MgGa$_2$O$_2$ (I4$_1$/amd) | r2SCAN | formation energy from the elements: -1.55 eV atom⁻¹
Cu$_2$AuGe (P2$_1$/m) | r2SCAN | formation energy from the elements: 0.02 eV atom⁻¹
ordered Sc$_{0.75}$In$_{0.25}$N (Pm-3m) | r2SCAN | formation energy from the elements: -1.57 eV atom⁻¹
Co$_2$IrSn (I4/mmm) | r2SCAN | formation energy from the elements: 0.08 eV atom⁻¹
VAs$_2$O$_5$ (Cmc2$_1$) | r2SCAN+U | formation energy from the elements: -1.75 eV atom⁻¹
RaBaSiO4 (Pnma) | r2SCAN | formation energy from the elements: -3.22 eV atom⁻¹
BaSr$_2$Tc$_2$O$_7$ (I4/mmm) | r2SCAN | formation energy from the elements: -2.54 eV atom⁻¹
HfGe$_2$N$_4$ (Pnma) | r2SCAN | formation energy from the elements: -0.72 eV atom⁻¹
BaMgSn$_2$Se$_6$ (I4/mcm) | r2SCAN | formation energy from the elements: -1.03 eV atom⁻¹
BaRu$_2$O$_5$ (P-1) | r2SCAN | formation energy from the elements: -1.69 eV atom⁻¹
Sc$_4$B$_3$Bi (Cm) | r2SCAN | formation energy from the elements: -0.70 eV atom⁻¹
Cs$_2$MnTe$_2$ (Ibam) | r2SCAN+rVV10 | formation energy from the elements: -1.12 eV atom⁻¹
Sm$_2$Nb$_2$O$_7$ (R3m) | r2SCAN | formation energy from the elements: -3.28 eV atom⁻¹
hexagonal nickel monosulfide | r2SCAN | formation energy from the elements: -0.49 eV atom⁻¹; vs measured: formation enthalpy -92.8 kJ/mol (NiAs type, 298 K)
Cr$_2$GeTe$_3$ (P2$_1$/m) | r2SCAN+rVV10 | formation energy from the elements: -0.36 eV atom⁻¹
Nb4P3N (R-3m) | r2SCAN+rVV10 | formation energy from the elements: -1.01 eV atom⁻¹